MgCrO4 (magnesium chromate(VI)) (space group Cmcm, #63), (011) facet, on: cation, u: Cr 0 by r²SCAN+U with 0 eV on Cr => energy change upon NH3 adsorption on a metal or metalloid ion -1.15 eV